First-principles data

| Compound | Symmetry | System | Method | Remark | ¹⁷⁷Hf Fermi contact hyperfine interaction [MHz] | Axial hyperfine constant b of hafnium-177 with A∥ = a + 2b [MHz] |
|---|---|---|---|---|---|---|
| polar orthorhombic hafnia | Pca2₁ | fluorine dopant on an oxygen site, charge 0, spin 1/2, on the O site with 3 Hf at a mean 2.10 Å, about C1 symmetry, nucleus: Hf with 7 O at 2.06 to 2.25 Å, 3.16 Å from the atom with the most spin | DD-PBE0 on HSE06 geometries | hardly checked against measurements for such a metal; this charge is never the stable one; the electron may be partly the host's own; the orbital term is left out, and may be large; the isotropic part lacks core polarization | -4.79 | 8.26 |